Computed values

1. aluminum nitride, hafnium-for-aluminum substitution, charge 0, spin 1/2, about Cs symmetry, nucleus: Al with 4 N at 1.87 to 1.90 Å, 5.33 Å from the atom with the most spin, mean of 2 alike: DD-PBE0 on HSE06 geometries ²⁷Al nuclear quadrupole coupling constant (NQCC) 2.25 MHz, site spin magnetisation (Voronoi-cell integration) 0.008 electrons